compound & symmetry & method & remark & energy of formation [eV per atom] \\
\hline
IrCoNi2Si8 & P2/m & PBE & - & -0.4 \\
ZnCdTa2O7 (zinc cadmium tantalum oxide) & Imma, #74 & r2SCAN & - & -2.5 \\
SMoO$_6$ & P4/mbm & PBEsol & - & -1.1 \\
InGaSb$_2$ & P3m1 & PBE & doubtful: it includes the strain energy of another functional's geometry & -0.1 \\
NbWCN & P3m1 & MACE-MPA-0 (machine-learned potential) & - & -0.4 \\
MoSnS$_4$ & P-3m1 & LDA & doubtful: it includes the strain energy of another functional's geometry & -0.6 \\
ZrPtS$_2$Se$_2$ & P3m1 & PBE+D3(BJ) & - & -1.0 \\
zinc-blende SiGe & F-43m & PBE & - & 0.0 \\